initially bare monoclinic HfO2(-111), then modified (O replaced by 2 Br: 0.8 per nm²), recoil ejection of HfBr from the surface, kick along the outward normal to the group HfBr as a whole with ligands that it shared with its neighbours, which has 6 Hf-O and 1 Br-Hf bonds to the surface and whose Hf lies 2.67 Å below the highest atom, 1.31 nm² cell at 0 K, one trajectory after a recoil of 20.61 eV | r²SCAN molecular dynamics | HfBrO2 desorption angle, measured from the normal as it comes clear: 16 deg | lateral KE of the ejected HfBrO2 as it comes clear: 0.26 eV | rovibrational kinetic energy of HfBrO2 as it clears the surface: 1.48 eV | lattice kinetic energy as the departing HfBrO2 clears the slab: 2.45 eV | maximum slab-atom displacement d_max as the HfBrO2 clears the surface: 1.42 Å